An O atom (bonded to 4 In at 2.11 to 2.33 Å) in In-Zn-O in the amorphous phase (In:Zn at. ratio 5:1) (pristine, quenched model 6) was studied in r2SCAN with semicore states (remark: such values missed their lab check; a learned potential made the glass), where its quadrupole coupling C_Q of ¹⁷O equals 2.42 MHz.

Within HISS, a Hf monovacancy (V_Hf) in hafnium zirconate (space group #7) (spin state with total moment 0 μB for defect charge -2 and 1 μB for defect charge -3, metastable form of the defect at charge -3) (remark: a lower electronic state was found; one charge is never the lowest (negative U); one vibration describes it poorly; the host also self-traps holes; from an extrapolated curve; such barriers missed their lab check, and real ones can be far lower) is found to have a Marcus capture barrier (hole capture at charge -3) of 0.16 eV.

Within r2SCAN+rVV10, the etch step (*O)SiF3 + HF(g) → *OH + SiF4(g) (HF breaking the last Si-O back bond, with a neighbouring group of the surface as the proton's relay; once the site has reacted with 2 HF) on (10-10) face of α-quartz SiO2 carrying 7.6 vicinal silanol groups per nm² (1.31 nm² surface cell) (remark: not checked against measurements; a better way to the gas may need less; other bonds change too) is found to have a desorption energy of the gaseous product of 0.39 eV.

N2 on anatase TiO2(101) fluorinated to 5.2 nm⁻² terminal F plus 5.2 nm⁻² bridging F (associative (non-dissociative) adsorption at 0.86 nm⁻²) was studied in HSE06-D3//r2SCAN+rVV10 (remark: not checked against measurements), where its adsorption energy (negative if bound) equals -0.15 eV.

gaseous HfCl3(hmds) (name: (bis(trimethylsilyl)amido)trichlorohafnium) was studied in ωB97M-V without VV10//ωB97X-D3(BJ) (remark: not checked against measurements), where its mean static electronic polarizability equals 30.5 Å³.

An O atom (bonded to 4 Zn; 2.91 Å from the defect) at an O vacancy holding two H (charge 0; as two H on metals; the missing O was bonded to 1 Ga and 3 Zn; nearest metals Ga at 1.6 Å, Zn at 2.1 Å, Zn at 2.2 Å, Zn at 2.7 Å and Zn at 3.4 Å) in amorphous In-Ga-Zn-O (In:Ga:Zn = 1:3:6) was studied in DFT (r2SCAN) (remark: not checked against measurements; a learned potential made the glass; with the core hole its sign may differ), where its initial-state O 1s binding-energy shift (relative to its element's mean in the defect-free film) equals -0.38 eV and its initial-state O 1s binding-energy shift (relative to the same atom without the defect) equals 0.00 eV.

HCl attack on a MoO2(OH)-OMoO2OH cluster representing MoO3 with Mo–O bond rupture in aqueous medium (microsolvated by 3 additional H2O, c(preassociated etchant) = 1 mol/L, entering ligand first adds to the metal center) was studied in LC-ωPBE-D3(BJ)/SMD//B3LYP-D4 (remark: this method missed its lab check; includes the metal's uptake of water; the metal may hold too few waters; forms with a further bridge, which can be much lower, were left out), where its Gibbs energy of the reactant complex relative to the separated reactants (25 °C) equals -9.2 kJ/mol, its Gibbs energy of the first transition state relative to the separated reactants (Mo-Cl forms, 25 °C) equals 9.4 kJ/mol, its Gibbs energy of the intermediate relative to the separated reactants (with the bond whole and a new group other than water on the metal, 25 °C) equals -16.5 kJ/mol, its Gibbs energy of the second transition state relative to the separated reactants (Mo-O breaks and H transfer, 25 °C) equals 27.5 kJ/mol and its Gibbs energy of the product complex relative to the separated reactants (25 °C) equals 8.4 kJ/mol.

Within r2SCAN-D4//ωB97X-D3(BJ), the gas-phase silylation reaction HfI4 + SiHCl3 → Hf(SiCl3)I3 + HI (remark: not checked against measurements; an atom bridges the metal and another atom in the product) is found to have a reaction enthalpy at 298 K of 178.4 kJ/mol.

an interfacial As dangling bond backed by three Ga, with F added, in HfO2/GaAs(110) (0.9 Å below interface 1 on the GaAs side, top HfO2/GaAs(110) interface) was studied in hybrid DFT (HSE06) (remark: one site in one model; the passivant doesn't stay bonded at the defect; the defect moves or rebonds away from this site), where its net spin moment (charge state -2) equals 0.00 μB, its length of the F atom's shortest bond, to Hf (charge state -2) equals 2.135 Å and its intrinsic atomic orbital (IAO) charge of the F atom (charge state -2) equals -0.50 e.

Within ωB97M-V//r2SCAN+rVV10, the reaction GaCl3(NMe3)2* + 3 H* (on O) → Ga vacancy holding 3 H + GaCl3(NMe3)2(g) at a top Ga atom (originally bonded to 3 O) on Ga2O3(010) (β phase, bare surface) (1.37 nm² surface cell) (remark: not checked against measurements; a state may be metastable; the surface is metastable, as it has a lower form) is found to have a desorption energy of the etch product of 2.49 eV.

wurtzite AlN co-doped with Ca (16.7% of cation sites) and Hf (16.7% of cation sites) (ε = +3% (biaxial), (0001) film, Al32Ca8Hf8N48 SQS supercell, collective wurtzite-to-wurtzite inversion via the layered-hexagonal geometry) was studied in DFT (r2SCAN) (remark: the same calculation in r2SCAN+rVV10 missed its lab check; real films switch at far lower fields), where its intrinsic coercive field from the path's steepest slope (forward) equals 17.9 MV/cm and its intrinsic coercive field from the path's steepest slope (backward) equals 17.6 MV/cm.

Within PBEsol on r2SCAN+rVV10 geometries, a short-circuited HfN(111)/ZnO(0001)/HfN(111) capacitor with a wurtzite film and N-terminated electrodes (MFM stack with abrupt interfaces, single-domain FE of 8 cation layers, rock-salt-phase HfN strained to the FE lattice) (remark: the same calculation in r2SCAN+rVV10 missed its lab check; an electrode reconstructed; sensitive to the k-mesh; carriers spilled into the film in r2SCAN+rVV10, so barriers and fields reflect a pinned band edge, not the interface; includes any change in the interface's bonding) is found to have a change in the electron barrier on polarization switching (pointing away from the electrode minus toward it) of -0.83 eV.

Within PBEsol on HSE06 geometries, Hf-site Pd (Pd_Hf) in monoclinic hafnium(IV) oxide (space group #14) (charge -1, spin 1/2, about C1 symmetry, nucleus: Pd with 6 O at 1.97 to 2.24 Å, part of the defect and with the most spin) (remark: transition-metal guests' couplings missed their lab check; the orbital term is left out, and may be large) is found to have an axial ¹⁰⁵Pd hyperfine coupling b (A∥ = a + 2b) of -34.8 MHz.

An ordered monolayer of the amine C4H11N (R-NH2 → RNH2*, R = butyl) on bare Au(111) (4.58 molecules per nm², 1 per cell) was studied in optB88-vdW on rev-vdW-DF2 geometries (remark: not checked against measurements; without the herringbone reconstruction), where its reaction energy per molecule (from the uncoated surface and the gas, negative if favourable) equals -0.89 eV.

the reaction Rh(CH2CHCHCH2)(Cp)* → Rh(CH2CHCCH2)(Cp)* + H* on Rh(111) precovered with 12.7 H per nm² (surface cell area 1.57 nm²) was studied in harmonic transition-state theory on RPBE//rev-vdW-DF2 (remark: an adsorbate's ring lies on the surface, and has nearly left its metal; an adsorbed state may be short-lived; the barrier may be too high, as the path starts above the reactants' lowest state; may be too fast, as any rise to the separated fragments isn't counted; the reactant is unbound in this method, so this means little), where its log10 of the forward rate constant in s⁻¹ (200 °C) equals -3.2, its log10 of the forward rate constant in s⁻¹ (300 °C) equals -0.4 and its log10 of the forward rate constant in s⁻¹ (400 °C) equals 1.6.

An ordered monolayer of the sulfonic acid C6H6O3S (R-SO3H → RSO3* + H*, R = phenyl, H* on a surface anion) on bare (110) surface of RuO2 was studied in r2SCAN+rVV10 on rev-vdW-DF2 geometries (remark: not checked against measurements; r2SCAN+rVV10's magnetism here may be an artefact; a small difference, which magnifies errors; at one density or more, without spin, though the layer may be magnetic), where its reaction energy per added molecule (on going from 2.55 to 3.40 per nm², negative if favourable) equals -1.5 eV.